Calculated properties

crystal & system & method & remark & result \\
\hline
silicon (111) surface, initially bare with a (2×2) adatom and rest-atom structure, with 5.2 × 10¹⁴ I atoms/cm² adsorbed & lateral cell area of 1.53 nm² & r²SCAN+rVV10 & a rebuilt layer, which a real surface needn't reach; this method missed its lab check on level shifts & shift of the vacuum level from the unmodified surface (against the potential deep in the slab) 0.23 eV \\
oxidation of the Si-Si linkage in Si(OH)$_{3}$-SiH$_{2}$SiH$_{3}$ (a molecular model of silicon) in aqueous media with H$_{2}$O$_{2}$ as the oxidant & explicit solvation by 3 extra waters, 1 molar etchant, oxidation in more than one elementary step & ωB97M-V/SMD//B3LYP-D4 & this method missed its lab check & gas-phase electronic part of the Gibbs energy barrier at 25 °C -18.4 kJ/mol; continuum solvation part of the Gibbs energy barrier at 25 °C 61.4 kJ/mol; zero-point part of the Gibbs energy barrier at 25 °C 7.1 kJ/mol; thermal enthalpy part of the Gibbs energy barrier at 25 °C -4.9 kJ/mol; entropic (-TΔS) part of the Gibbs energy barrier at 25 °C 62.2 kJ/mol \\